Computed values

Q: What does r2SCAN + spin-orbit coupling give for hole transport in mullite-type Bi<sub>2</sub>Ga<sub>4</sub>O<sub>9</sub>?
A: The thermopower at 900 K for a doping level of 1e+18 cm⁻³ is 852 μV/K, the thermopower at 900 K for a doping level of 1e+19 cm⁻³ is 654 μV/K, the thermopower at 900 K for a doping level of 1e+20 cm⁻³ is 456 μV/K and the thermopower at 900 K for a doping level of 1e+21 cm⁻³ is 256 μV/K.

Task: estimate the r2SCAN + spin-orbit coupling result for hole transport in monoclinic Cd<sub>2</sub>Sn<sub>2</sub>Sb<sub>3</sub>P [#5] (remark: The undoped crystal's own electrons and holes change the coefficient by 10 μV/K or more up to 10¹⁸ per cm³ at 300 K, up to 10¹⁹ at 600 K and up to 10²⁰ at 900 K, and the second set's often at heavier doping and lower temperature too. Those values, of which some even have their sign reversed, hang on the gap, and on giving electrons and holes the same relaxation time. r2SCAN usually makes a gap too narrow. HSE06 gives these bands a gap of 0.26 eV).
Answer: thermopower at 900 K for a doping level of 1e+18 cm⁻³ -63 μV/K, thermopower at 900 K for a doping level of 1e+19 cm⁻³ 69 μV/K, thermopower at 900 K for a doping level of 1e+20 cm⁻³ 198 μV/K and thermopower at 900 K for a doping level of 1e+21 cm⁻³ 89 μV/K

Task: estimate the r2SCAN + spin-orbit coupling result for electrons in tetragonal TlInTe2 [I4/mcm] (remark: The undoped crystal's own electrons and holes change the coefficient by 10 μV/K or more up to 10¹⁹ per cm³ at 900 K, and the second set's often at heavier doping and lower temperature too. Those values hang on the gap, and on giving electrons and holes the same relaxation time. r2SCAN usually makes a gap too narrow. HSE06 gives these bands a gap of 0.84 eV).
Answer: thermopower at 900 K for a doping level of 1e+18 cm⁻³ -333 μV/K, thermopower at 900 K for a doping level of 1e+19 cm⁻³ -420 μV/K, thermopower at 900 K for a doping level of 1e+20 cm⁻³ -245 μV/K and thermopower at 900 K for a doping level of 1e+21 cm⁻³ -93 μV/K

Task: estimate the HSE06 + spin-orbit coupling result for conduction electrons in orthorhombic SrPdP<sub>2</sub>O<sub>7</sub> [#74] (remark: The electrons are so heavy that they may hop rather than move in bands, which the calculation assumes).
Answer: thermopower at 900 K for a doping level of 1e+18 cm⁻³ -764 μV/K, thermopower at 900 K for a doping level of 1e+19 cm⁻³ -566 μV/K, thermopower at 900 K for a doping level of 1e+20 cm⁻³ -367 μV/K and thermopower at 900 K for a doping level of 1e+21 cm⁻³ -165 μV/K

Task: estimate the HSE06 + spin-orbit coupling result for electrons in Mg3MoO6 [R3].
Answer: thermopower at 900 K for a doping level of 1e+18 cm⁻³ -843 μV/K, thermopower at 900 K for a doping level of 1e+19 cm⁻³ -644 μV/K, thermopower at 900 K for a doping level of 1e+20 cm⁻³ -446 μV/K and thermopower at 900 K for a doping level of 1e+21 cm⁻³ -248 μV/K

Q: What does HSE06 + spin-orbit coupling give for conduction electrons in triclinic TeSO<sub>5</sub> [#2] (remark: The electrons are so heavy that they may hop rather than move in bands, which the calculation assumes)?
A: The thermopower at 900 K for a doping level of 1e+18 cm⁻³ is -738 μV/K, the thermopower at 900 K for a doping level of 1e+19 cm⁻³ is -540 μV/K, the thermopower at 900 K for a doping level of 1e+20 cm⁻³ is -341 μV/K and the thermopower at 900 K for a doping level of 1e+21 cm⁻³ is -135 μV/K.

Q: What does r2SCAN + spin-orbit coupling give for hole transport in monoclinic Ca<sub>5</sub>SnTe<sub>6</sub> [#12]?
A: The thermopower at 900 K for a doping level of 1e+18 cm⁻³ is 754 μV/K, the thermopower at 900 K for a doping level of 1e+19 cm⁻³ is 556 μV/K, the thermopower at 900 K for a doping level of 1e+20 cm⁻³ is 357 μV/K and the thermopower at 900 K for a doping level of 1e+21 cm⁻³ is 158 μV/K.

Q: What does r2SCAN + spin-orbit coupling give for conduction electrons in cubic In<sub>3</sub>AlSb<sub>4</sub> [#215] (remark: The undoped crystal's own electrons and holes change the coefficient by 10 μV/K or more up to 10¹⁸ per cm³ at 900 K, and the second set's often at heavier doping and lower temperature too. Those values hang on the gap, and on giving electrons and holes the same relaxation time. r2SCAN usually makes a gap too narrow. HSE06 gives these bands a gap of 0.60 eV)?
A: The thermopower at 900 K for a doping level of 1e+18 cm⁻³ is -245 μV/K, the thermopower at 900 K for a doping level of 1e+19 cm⁻³ is -217 μV/K and the thermopower at 900 K for a doping level of 1e+20 cm⁻³ is -159 μV/K.

Task: estimate the HSE06 + spin-orbit coupling result for conduction electrons in tetragonal TaO<sub>2</sub> (tantalum dioxide) [#88].
Answer: thermopower at 900 K for a doping level of 1e+18 cm⁻³ -615 μV/K, thermopower at 900 K for a doping level of 1e+19 cm⁻³ -487 μV/K, thermopower at 900 K for a doping level of 1e+20 cm⁻³ -296 μV/K and thermopower at 900 K for a doping level of 1e+21 cm⁻³ -133 μV/K

Task: estimate the HSE06 hybrid DFT result for electrons in NdPt3B [P4mm].
Answer: thermopower at 900 K for a doping level of 1e+18 cm⁻³ 1 μV/K, thermopower at 900 K for a doping level of 1e+19 cm⁻³ 1 μV/K, thermopower at 900 K for a doping level of 1e+20 cm⁻³ 1 μV/K and thermopower at 900 K for a doping level of 1e+21 cm⁻³ -4 μV/K

Q: What does HSE06 + spin-orbit coupling give for conduction electrons in hexagonal Sr<sub>2</sub>CuZn<sub>2</sub>P<sub>3</sub> [#194]?
A: The thermopower at 900 K for a doping level of 1e+18 cm⁻³ is -273 μV/K, the thermopower at 900 K for a doping level of 1e+19 cm⁻³ is -498 μV/K, the thermopower at 900 K for a doping level of 1e+20 cm⁻³ is -316 μV/K and the thermopower at 900 K for a doping level of 1e+21 cm⁻³ is -144 μV/K.

Task: estimate the HSE06 + spin-orbit coupling result for conduction electrons in orthorhombic ZnTiN<sub>2</sub> (zinc titanium nitride) [#33].
Answer: thermopower at 900 K for a doping level of 1e+18 cm⁻³ -714 μV/K, thermopower at 900 K for a doping level of 1e+19 cm⁻³ -516 μV/K, thermopower at 900 K for a doping level of 1e+20 cm⁻³ -321 μV/K and thermopower at 900 K for a doping level of 1e+21 cm⁻³ -154 μV/K

Task: estimate the r2SCAN + spin-orbit coupling result for conduction electrons in triclinic Na<sub>6</sub>Be<sub>8</sub>O<sub>11</sub> [#2].
Answer: thermopower at 900 K for a doping level of 1e+18 cm⁻³ -569 μV/K, thermopower at 900 K for a doping level of 1e+19 cm⁻³ -372 μV/K, thermopower at 900 K for a doping level of 1e+20 cm⁻³ -185 μV/K and thermopower at 900 K for a doping level of 1e+21 cm⁻³ -51 μV/K

Q: What does r2SCAN + spin-orbit coupling give for hole transport in monoclinic Ca<sub>3</sub>AlN<sub>3</sub> [#14] (remark: The holes are so heavy that they may hop rather than move in bands, which the calculation assumes)?
A: The thermopower at 900 K for a doping level of 1e+18 cm⁻³ is 843 μV/K, the thermopower at 900 K for a doping level of 1e+19 cm⁻³ is 645 μV/K, the thermopower at 900 K for a doping level of 1e+20 cm⁻³ is 446 μV/K and the thermopower at 900 K for a doping level of 1e+21 cm⁻³ is 249 μV/K.

Task: estimate the HSE06 + spin-orbit coupling result for conduction electrons in monoclinic Ti<sub>3</sub>O<sub>3</sub>N<sub>2</sub> [#8].
Answer: thermopower at 900 K for a doping level of 1e+18 cm⁻³ -693 μV/K, thermopower at 900 K for a doping level of 1e+19 cm⁻³ -495 μV/K, thermopower at 900 K for a doping level of 1e+20 cm⁻³ -298 μV/K and thermopower at 900 K for a doping level of 1e+21 cm⁻³ -109 μV/K

Task: estimate the HSE06 + spin-orbit coupling result for conduction electrons in orthorhombic Ca<sub>2</sub>SiS<sub>4</sub> (calcium thiosilicate) [#62].
Answer: thermopower at 900 K for a doping level of 1e+18 cm⁻³ -681 μV/K, thermopower at 900 K for a doping level of 1e+19 cm⁻³ -482 μV/K, thermopower at 900 K for a doping level of 1e+20 cm⁻³ -285 μV/K and thermopower at 900 K for a doping level of 1e+21 cm⁻³ -106 μV/K